When the reaction Ru(PF3)5(g) + 15 H2O(g) → Ru(s) + 15/2 O2(g) + 5 PH3(g) + 15 HF(g) is calculated with RPBE//rev-vdW-DF2 (remark: this method missed its lab check, putting depositions too far uphill), the electronic reaction energy is 42.08 eV, the reaction free energy with each gas at 1 bar (200 °C) is 32.09 eV, the reaction free energy with each gas at 1 bar (300 °C) is 30.40 eV and the reaction free energy with each gas at 1 bar (400 °C) is 28.71 eV.
When the reaction Mo(C6H6)2(g) + 6 O2(g) → Mo(s) + C6H6(g) + 6 CO2(g) + 3 H2(g) is calculated with RPBE//rev-vdW-DF2 (remark: this method missed its lab check, putting depositions too far uphill), the electronic reaction energy is -25.07 eV, the reaction free energy with each gas at 1 bar (200 °C) is -27.14 eV, the reaction free energy with each gas at 1 bar (300 °C) is -27.51 eV and the reaction free energy with each gas at 1 bar (400 °C) is -27.88 eV.
When the reaction Ni(acac)2(g) + 5 AlH(CH3)2(g) → NiAl3(s) + 2 AlH2(acac)(g) + 2/7 CH2CCHCCH(g) + 29/14 H2(g) + 60/7 CH3(g) (acac: acetylacetonate) is calculated with RPBE//rev-vdW-DF2 (remark: this method missed its lab check, putting depositions too far uphill), the electronic reaction energy is 9.93 eV, the reaction free energy with each gas at 1 bar (200 °C) is 5.15 eV, the reaction free energy with each gas at 1 bar (300 °C) is 4.33 eV and the reaction free energy with each gas at 1 bar (400 °C) is 3.53 eV.
When the reaction Co(EtCp)2(g) + Si2H6(g) → CoSi2(s) + 2 cyclo[C(CHCH3)CHCHCHCH](g) + 4 H2(g) is calculated with r2SCAN+rVV10//rev-vdW-DF2 (remark: this method missed its lab check, putting depositions too far uphill), the electronic reaction energy is 0.63 eV, the reaction free energy with each gas at 1 bar (200 °C) is -2.11 eV, the reaction free energy with each gas at 1 bar (300 °C) is -2.60 eV and the reaction free energy with each gas at 1 bar (400 °C) is -3.09 eV.
We ran r2SCAN+rVV10//rev-vdW-DF2 on the reaction Rh(hfac)(CO)2(g) + 7/4 O2(g) → Rh(s) + 5/2 CF2O(g) + 1/2 CO2(g) + 4 CO(g) + HF(g) (hfac: hexafluoroacetylacetonate) (remark: this method missed its lab check, putting depositions too far uphill) and found that its electronic reaction energy is -3.16 eV, its reaction free energy with each gas at 1 bar (200 °C) is -7.46 eV, its reaction free energy with each gas at 1 bar (300 °C) is -8.28 eV and its reaction free energy with each gas at 1 bar (400 °C) is -9.10 eV.
We ran RPBE//rev-vdW-DF2 on the reaction 1/2 [RuF5]2(g) + 9/8 Si2H6(g) → RuSi(s) + 5/4 SiF4(g) + 27/8 H2(g) (remark: this method missed its lab check, putting depositions too far uphill) and found that its electronic reaction energy is -10.67 eV, its reaction free energy with each gas at 1 bar (200 °C) is -12.26 eV, its reaction free energy with each gas at 1 bar (300 °C) is -12.57 eV and its reaction free energy with each gas at 1 bar (400 °C) is -12.87 eV.
When the reaction Ir(EtCp)(chd)(g) + 69/4 O2(g) → Ir(s) + 13 CO2(g) + 17/2 H2O(g) (chd: 1,3-cyclohexadiene) is calculated with r2SCAN+rVV10//rev-vdW-DF2 (remark: this method missed its lab check, putting depositions too far uphill), the electronic reaction energy is -71.38 eV, the reaction free energy with each gas at 1 bar (200 °C) is -72.95 eV, the reaction free energy with each gas at 1 bar (300 °C) is -73.36 eV and the reaction free energy with each gas at 1 bar (400 °C) is -73.79 eV.
We ran optB88-vdW//rev-vdW-DF2 on the reaction IrCl(CO)3(g) + SiHCl3(g) + 3/2 H2(g) → IrSi(s) + 3 CO(g) + 4 HCl(g) (remark: this method missed its lab check, putting depositions too far uphill) and found that its electronic reaction energy is 3.07 eV, its reaction free energy with each gas at 1 bar (200 °C) is 0.61 eV, its reaction free energy with each gas at 1 bar (300 °C) is 0.14 eV and its reaction free energy with each gas at 1 bar (400 °C) is -0.33 eV.